formula; system; functional; remark; energy change from the bare film (per pair of charges put on the faces, taking up NH3 and giving off H2O, negative if favorable) [eV]
Pca2_1 HfO2 (101) slab in vacuum (8 cation layers); polar axis [001], 36 Å² surface cell with 1 × (N substituted for O on the P+ surface, H⁺ adsorbed on the P− surface); PBEsol on r2SCAN+rVV10 geometries; "not checked against measurements; the bare film is only metastable"; -0.115